Calculated properties

[DFT-r2SCAN] Al1 La5 Zn4(101) surface in P4/mmm, 10.9-Å-thick slab: work function = 3.12 eV
[DFT-r2SCAN] Ga2 La1 Pd1 Si1(100) surface in Imm2, 6.3-Å-thick slab: work function = 3.94 eV
[DFT-r2SCAN] Mn1 Ni2 W1(100) surface in I4/mmm, 7.1-Å-thick slab: work function = 4.40 eV
[DFT-HSE06] Y3Cu4Zn2 in C2/m, (010) surface, 6.4 Å film: work function = 3.52 eV
[DFT-PBEsol] monoclinic NiCo2Se4 in C2/m, (001) surface, 10.5 Å film: work function = 5.13 eV
[MS-PBEl] Ag2 Au1 Sn1(100) surface in I-4m2, 8.6-Å-thick slab: work function = 4.25 eV
[mBEEF] Hf2AsP in R3m, (11-20) surface, 7.3 Å film: work function = 4.08 eV
[DFT-r2SCAN] CoPtCu in I4mm, (100) surface, 4.0 Å film: work function = 4.70 eV
[DFT-HSE06] Ge1 Hf1 Ti1(001) surface in I4/mmm, 14.7-Å-thick slab: work function = 3.34 eV
[MS0] tetragonal YC2 in I4/mmm, (001) surface, 12.3 Å film: work function = 4.05 eV
[r2SCAN+rVV10] Al3 Cu1 Ga2 Y3(10-10) surface in P-62m, 12.0-Å-thick slab: work function = 3.38 eV
[v2-sregTM] Ba1 Cu1 Se3 Sn1(001) surface in P21/m, 8.6-Å-thick slab: work function = 4.83 eV
[BEEF-vdW] Ba2Mg3Pt2 in C2/m, (110) surface, 4.0 Å film: work function = 2.49 eV
[DFT-HSE06] Ti2Ni3Cu3 in R32, (10-10) surface, 9.8 Å film: work function = 4.15 eV
[rMS-RPBEl] Ti5As2S in Pbam, (010) surface, 15.1 Å film: work function = 3.49 eV
[HISS] Au2 Mg1 Sc3(101) surface in P4/mmm, 13.0-Å-thick slab: work function = 3.66 eV
[r2SCAN+D3(BJ)-ATM+SOC] Ir5Rh4 in Immm, (001) surface, 22.8 Å film: work function = 5.46 eV
[WC] C3 Hf1 Zr2(10-10) surface in P-3m1, 14.2-Å-thick slab: work function = 3.37 eV
[DFT-r2SCAN] N2 Zr3(11-20) surface in R3m, 6.4-Å-thick slab: work function = 3.31 eV
[DFT (LDA)] Fe3 Pt2, (001)-oriented slab, approximately 9 Å thick, {100} in cubic notation: work function = 4.87 eV
[DFT-HSE06] Ba1 Fe1 P2 Rh1(100) surface in I-4m2, 5.8-Å-thick slab: work function = 3.63 eV
[DFT (LDA)] Au3 Sn2(010) surface in Fdd2, 3.5-Å-thick slab: work function = 4.53 eV
[GAM] HfTi2Se6 in P-31m, sheet, 2 layers: work function = 5.16 eV
[DFT (LDA)] Au1 Pb3(100) surface in I-42m, 9.0-Å-thick slab: work function = 4.16 eV
[HISS] Ag1 In2 Ni2(11-20) surface in P-3m1, 8.6-Å-thick slab: work function = 4.47 eV
[rMGGAC] WRh, (110) film, about 8 Å thick ({100} on the underlying cubic axes): work function = 4.56 eV
[DFT-PBEsol] Ag3 Ga1 Mg1 Zn1(001) surface in P21/m, 8.9-Å-thick slab (remark: doubtful): work function = 4.15 eV
[r2SCAN+SOC] Au1 Ir1 Ti4(110) surface in P4/mmm, 8.6-Å-thick slab: work function = 4.07 eV
[DFT-PBEsol] Al1 Na1 Si1(100) surface in P4/nmm, 12.3-Å-thick slab: work function = 3.41 eV
[HSE12] PdAg5 in Cmmm, (100) surface, 8.1 Å film: work function = 4.28 eV
[MS-PBEl] IrCo2Pt in P4/nmm, (100) surface, 7.4 Å film: work function = 4.98 eV
[DFT-HSE06] Ag3 Au4 In2, (001)-oriented slab, roughly 8 angstroms thick, using the ordered phase's crystallographic axes, outermost silver atoms replaced by nickel: work function = 4.37 eV